First-principles data

We ran PET-MAD-S 1.6 (machine-learned potential) on α-tantalum hemicarbide (P-3m1) (ε_biax = -1.5% in the (0001) plane) (remark: without LO-TO splitting) and found that its highest zone-center phonon frequency is 619 cm⁻¹.